{"compound": "In-Ga-Zn oxide (amorphous, 3:2:1 metal atomic ratio)", "system": "O atom (bonded to 2 In, 1 Ga and 1 Zn; to 1 In, 1 Ga and 1 Zn without the defect; 3.68 Å from the defect) at an O vacancy holding one H (charge -1; as H on metal; the missing O was bonded to 1 In, 1 Ga and 1 Zn; nearest metals Zn at 1.9 Å, Ga at 1.9 Å, In at 2.2 Å, Ga at 3.2 Å and In at 3.7 Å)", "method": "LAK on r²SCAN geometries", "remark": "such values missed their lab check; a learned potential made the glass; metals trap two of the electrons, and in HSE06 such forms are almost never as stable as charge +1", "oxygen-17 quadrupolar coupling C_Q [MHz]": -2.72}
{"compound": "beta-Ga₂O₃", "system": "iron substitutional on gallium paired with an aluminum substitutional on gallium (FeGa–AlGa), charge 0, spin 5/2, on the Ga site with 6 O at a mean 2.00 Å and the Ga site with 6 O at a mean 2.00 Å, about C1 symmetry, nucleus: Ga with 4 O at 1.83 to 1.86 Å, 3.3 Å from the atom with the most spin", "method": "DD-PBE0 on HSE06 geometries", "remark": "the isotropic part lacks core polarization", "Fermi contact term for ⁶⁹Ga [MHz]": 4.85, "dipolar hyperfine coupling T(⁶⁹Ga) (A∥ = A_iso + 2T) [MHz]": 0.73}